r2SCAN meta-GGA predicts that a neutral Ge vacancy in Ge3Si (R-3) (64-atom cell) has an average outward movement of the atoms coordinating the defect site of -0.406 Å and a max. displacement of host atoms of 1.194 Å. r2SCAN meta-GGA predicts that a neutral Al vacancy in MnIr3Al2 (P4/mmm) (24-atom cell) has an average outward movement of the atoms coordinating the defect site of -0.035 Å and a max. displacement of host atoms of 0.104 Å. r2SCAN meta-GGA gives a neutral Pt vacancy in Sc3Pt2Au (P4/mmm) (24-atom cell) an average outward movement of the atoms coordinating the defect site of -0.028 Å and a max. displacement of host atoms of 0.158 Å. r2SCAN meta-GGA gives a neutral nitrogen vacancy (site 3 of 5) in InGaN<sub>2</sub> (Amm2) (32-atom simulation cell) an average outward movement of the atoms coordinating the defect site of -0.109 Å and a max. displacement of host atoms of 0.138 Å. rev-vdW-DF2 gives a neutral S-on-Sb antisite (site 3 of 3) in SbS (P-3m1) (36-atom cell) an average outward movement of the atoms coordinating the defect site of 0.030 Å and a max. displacement of host atoms of 0.098 Å. r2SCAN meta-GGA predicts that a neutral indium vacancy (site 4 of 7) in In<sub>7</sub>AlP<sub>7</sub>As (Pm) (32-atom simulation cell) has an average outward movement of the atoms coordinating the defect site of -0.022 Å and a max. displacement of host atoms of 0.391 Å. r2SCAN meta-GGA gives a neutral tin-on-germanium antisite defect (site 1 of 12) in SnGe<sub>12</sub>Si (R3m) (42-atom simulation cell) an average outward movement of the atoms coordinating the defect site of 0.138 Å and a max. displacement of host atoms of 0.150 Å. r2SCAN meta-GGA gives a neutral antimony vacancy (3-fold site) in Sb<sub>3</sub>O<sub>4</sub>Cl (P2/c) (32-atom simulation cell) an average outward movement of the atoms coordinating the defect site of 0.309 Å and a max. displacement of host atoms of 1.319 Å.